First-principles data

compound, symmetry, method, result
rhombohedral CoAlO3, R-3, r2SCAN, theoretical density 5.22 g/cc; energy relative to competing phases 49 meV per atom; cohesive energy of the solid 5.64 eV/atom
orthorhombic RuIrO5, Cmcm, r2SCAN+rVV10, theoretical density 7.47 g/cc; energy relative to competing phases 134 meV per atom; cohesive energy of the solid 4.92 eV/atom; DOS(EF) 0.13 per eV per atom
orthorhombic SnGeO, Cmcm, r2SCAN+rVV10, theoretical density 6.14 g/cc; energy relative to competing phases 255 meV per atom; cohesive energy of the solid 4.18 eV/atom; DOS(EF) 0.05 per eV per atom
tetragonal CrTiF8, I4_1/a, r2SCAN+U+rVV10, theoretical density 3.42 g/cc; energy relative to competing phases 5 meV per atom
tetragonal Sr2NbO4, I4/mmm, r2SCAN, theoretical density 5.40 g/cc; cohesive energy of the solid 6.10 eV/atom; DOS(EF) 0.238 per eV per atom
monoclinic La2Ni2Se5, P2_1/m, r2SCAN+rVV10, theoretical density 6.63 g/cc; energy relative to competing phases 72 meV per atom; cohesive energy of the solid 4.93 eV/atom; DOS(EF) 0.17 per eV per atom
orthorhombic AlGe5, Pmm2, r2SCAN, theoretical density 4.94 g/cc; energy relative to competing phases 19 meV per atom; cohesive energy of the solid 3.81 eV/atom; DOS(EF) 0.08 per eV per atom
tetragonal Ba3RuO5, P4/ncc, r2SCAN, theoretical density 6.03 g/cc; energy relative to competing phases 151 meV per atom; cohesive energy of the solid 5.21 eV/atom